Simulation summary

Within ωB97M-V/SMD//B3LYP-D4, the TS3 structure on the aqueous-phase pathway for In–N scission of In(OH)F(H2O)-NHIn(OH)2(H2O) (a molecular model of InN) by the HF2⁻ anion (3 further explicit waters, etchant at 1 mol/L, a path on which the metal first binds the new group; at this point: In-N breaks) is found to have a In-N Wiberg bond order (bond to the leaving group) of 0.10, an intrinsic atomic orbital charge on the central In of 1.62 e and an intrinsic atomic orbital charge on the leaving N of -1.03 e. the first transition state in the aqueous cleavage of the In-N bond of In(OH)2(H2O)-NH2 (a cluster model of InN) by HBr (3 further explicit waters, etchant at 1 mol/L, its parts already together, a path on which the metal first binds the new group; at this point: In-Br forms) was studied in ωB97M-V/SMD//B3LYP-D4, where its In-N Wiberg bond order (bond to the leaving group) equals 0.38, its intrinsic atomic orbital charge on the central In equals 1.54 e, its intrinsic atomic orbital charge on the leaving N equals -0.81 e and its In-Br Wiberg bond order (forming bond) equals 0.22. Within ωB97M-V/SMD//B3LYP-D4, the first intermediate in the aqueous cleavage of the In-N bond of In(OH)2(H2O)-NHIn(OH)2(H2O) (a cluster model of InN) by HF2⁻ (3 further explicit waters, etchant at 1 mol/L, a path on which the metal first binds the new group; at this point: with the bond whole and a new group other than water on the metal) is found to have a In-N Wiberg bond order (bond to the leaving group) of 0.42, an intrinsic atomic orbital charge on the central In of 1.56 e, an intrinsic atomic orbital charge on the leaving N of -1.01 e and a In-F Wiberg bond order (new bond) of 0.38. intermediate 1 in the scission of the In-N bond of InN (cluster model In(OH)F(H2O)-NHIn(OH)2(H2O)) by the HF2⁻ anion in an aqueous medium (3 further explicit waters, etchant at 1 mol/L, a path on which the metal first binds the new group; at this point: with the bond whole and a new group other than water on the metal) was studied in ωB97M-V/SMD//B3LYP-D4, where its In-N Wiberg bond order (bond to the leaving group) equals 0.41, its intrinsic atomic orbital charge on the central In equals 1.56 e and its intrinsic atomic orbital charge on the leaving N equals -1.01 e.